First-principles data

At the MACE-MPA-0 (machine-learned potential) level, AuNi3 (space group #221) shows a volume of 12.7 Å³/atom.

According to HSE06, Cs2CdBr (space group #63) has a density of states within about 0.4 eV of the Fermi level of 0.384 states/eV per atom.